First-principles data

PBEsol run on caesium hexafluoromanganate(IV) (Cs2MnF6) in P-3m1, +2% biaxial strain in the (0001) plane finished: unit cell dimension a = 6.181 angstrom, unit-cell edge length c = 4.905 angstrom, D_calc = 4.448 g/cm³, mean distance to the closest neighbouring atom = 2.114 angstrom, shortest Cs–neighbor distance in the first coordination shell = 3.129 angstrom; vs experimental value: unstrained Cs2MnF6 (K2PtCl6 type, Fm-3m): density 4.068 g/cm³ (X-ray density)
PBEsol run on IrCuAl2 in Cmme, at 3 GPa finished: volume per atom = 13.1 Å3/atom
PBEsol run on MnCoPd2Cu8 in I4mm finished: density of states within about 0.4 eV of the Fermi energy = 0.553 states/eV per atom, degree of spin polarisation around EF = -23.05 %, maximum local spin moment = 3.355 μB
HSE06 run on Mg3Cd2HgTe6 in Cm finished: calculated electronic band gap = 1.79 eV
MACE-MPA-0+D3(BJ) (machine-learned potential) run on KLiTeBr4Cl2 in C2 (remark: without LO-TO splitting) finished: highest phonon wavenumber at q = 0 (without LO–TO splitting) = 278 cm⁻¹
r²SCAN+rVV10 run on MgSn2Cl6 in C2/m finished: volume per atom = 26.3 Å3/atom
PBEsol run on Rb2Cu2TiS4 in P42/mcm, -0.5% biaxial strain in the (001) plane finished: hole effective mass (harmonic mean over directions) = 0.860 mₑ, E(ε) − E(0) = 0.421 meV/atom, mean in-plane stress σ∥ (positive = tensile) = -0.446 GPa
optB86b-vdW run on MnCoN2 in I-42d finished: density of states within about 0.2 eV of the Fermi energy = 0.713 states/eV per atom